Simulation summary

At the LAK on r²SCAN geometries level, an O atom (bonded to 3 Ga; 2.44 Å from the defect) at an O vacancy holding one H (charge +1; as H on metal; the missing O was bonded to 1 In, 1 Ga and 1 Zn; nearest metals Ga at 1.7 Å, Zn at 2.0 Å, In at 2.3 Å, Ga at 2.8 Å and Ga at 3.3 Å) in low-density amorphous InGaZnO4 (5.53 g/cm³) (remark: such values missed their lab check; a learned potential made the glass; includes a lasting rearrangement of the glass) shows an electric quadrupole coupling constant C_Q of the O-17 nucleus of 5.59 MHz.